r2SCAN + T-matrix and Boltzmann transport gives a Sc-for-Ga substitution (ScGa) in indium gallium zinc oxide (ZnInGaO4) (R3m) (ordered cell, neutral defect density 1e20 cm⁻³) (remark: this method missed its lab check; the real, disordered material conducts heat much less well) a mean phonon-defect scattering rate from the mass change alone (0.5 THz) of 0.00071 ns⁻¹, a mean phonon-defect scattering rate from the mass change alone (1 THz) of 0.011 ns⁻¹, a mean phonon-defect scattering rate from the mass change alone (1.5 THz) of 0.056 ns⁻¹, a mean phonon-defect scattering rate from the mass change alone (2 THz) of 0.17 ns⁻¹, a mean phonon-defect scattering rate from the mass change alone (3 THz) of 0.31 ns⁻¹ and a mean phonon-defect scattering rate from the mass change alone (4 THz) of 1.4 ns⁻¹.